Simulation summary

## orthorhombic dimolybdenum carbide (010)/monoclinic lanthanum disilicate (001)
r2SCAN+rVV10 results
shortest distance across: 2.07 Å
interface dipole: 0.22 eV

## Zr3Rh2Ir (space group Cmmm), 193Ir Mössbauer spectrum
r²SCAN results
quadrupole splitting (Ir): -0.20 mm/s
field gradient Vzz (Ir): -1.20 ×10²¹ V/m²
field gradient's asymmetry (Ir): 0.80

## trigonal PtS2O6F2 (space group P-3)
r2SCAN+rVV10 results
rms displacement along one axis at 0 K (Pt): 0.036 Å
rms displacement along one axis at 0 K (S): 0.047 Å
rms displacement along one axis at 0 K (O): 0.069 Å
rms displacement along one axis at 0 K (F): 0.073 Å

## monoclinic Cu2CdSnTeSe3 (space group Cm), substitutional manganese impurity at the tin site, at the allowed chemical potentials that minimize its formation energy
r2SCAN+rVV10 with HSE06 band edges results
remark: further charges may be stable
formation energy with Fermi level at valence band top (charge 0): 1.03 eV

## cubic Y3Ni6Ga2 (space group Im-3m)
r²SCAN results
electrons outside the atoms per formula unit: 0.12

## rhombohedral K3PbIrO6 (space group R-3c)
r²SCAN results
field gradient Vzz (Ir): -28.4 ×10²¹ V/m²
field gradient's asymmetry (Ir): 0.00
quadrupole coupling size (Ir): 560 MHz
highest NQR line (Ir): 280 MHz

## cubic ruthenium aluminide (110)/trigonal germanium dioxide (10-11)
r2SCAN+rVV10 results
interface dipole: -0.17 eV

## orthorhombic Y3MgRhIr2In2 (space group Amm2), 193Ir Mössbauer effect
r²SCAN results
quadrupole splitting (Ir): 3.65 mm/s
field gradient Vzz (Ir): 22.4 ×10²¹ V/m²
field gradient's asymmetry (Ir): 0.58

## garnet-type Ca3Ga2Ge3O12, 600 K
r²SCAN results
frequency below which heat is carried in 100 nm grains (50%): 75 cm-1
frequency below which heat is carried in 100 nm grains (90%): 205 cm-1

## trigonal AgZnAlF6 (space group P-31c), substitutional silicon impurity at the aluminum site, at the allowed chemical potentials that minimize its formation energy
r2SCAN with HSE06 band edges results
formation energy with Fermi level at valence band top (charge +1): -0.93 eV
formation energy with Fermi level at valence band top (charge -1): 6.81 eV

## amorphous Te0.51Ge0.39Sb0.1
r2SCAN with HSE06's shift results
remark: a learned potential made the glass; this method failed a lab check: Tauc gap, between like materials
theoretical Tauc gap: 0.475 eV

## tetragonal CaAu2Ge2 (space group I4/mmm), 197Au Mössbauer effect
r²SCAN results
quadrupole splitting (Au): -0.39 mm/s
field gradient Vzz (Au): -3.64 ×10²¹ V/m²
field gradient's asymmetry (Au): 0.00

## Au4Zn3 (space group Im-3m)
r²SCAN results
field gradient Vzz (Au): 7.47 ×10²¹ V/m²
field gradient's asymmetry (Au): 0.00
quadrupole coupling size (Au): 98.8 MHz
highest NQR line (Au): 49.4 MHz

## trigonal WMo2Te2Se4 (space group P3m1), negative charge carriers (e⁻)
r2SCAN+SOC results
remark: The undoped crystal's own electrons and holes change the coefficient by 10 μV/K or more up to 10¹⁸ per cm³ at 600 K and up to 10¹⁹ at 900 K, and the second set's often at heavier doping and lower temperature too. Those values hang on the gap, and on giving electrons and holes the same relaxation time. r2SCAN usually makes a gap too narrow. HSE06 gives these bands a gap of 0.69 eV
highest power factor over relaxation time (with a coefficient of at least 100 microvolt per K, 300 K): 5.2 ×10¹⁰ W/(m K² s)
highest power factor over relaxation time (with a coefficient of at least 100 microvolt per K, 600 K): 16 ×10¹⁰ W/(m K² s)

## Sr2Cu4AuAs3 (space group P-4m2)
r²SCAN results
field gradient Vzz (Au): 23.1 ×10²¹ V/m²
field gradient's asymmetry (Au): 0.00

## monoclinic NiHf2S4 (space group Cm), holes
HSE06+SOC results
highest power factor over relaxation time (300 K): 6.3 ×10¹⁰ W/(m K² s)
highest power factor over relaxation time (600 K): 23 ×10¹⁰ W/(m K² s)
highest power factor over relaxation time (900 K): 44 ×10¹⁰ W/(m K² s)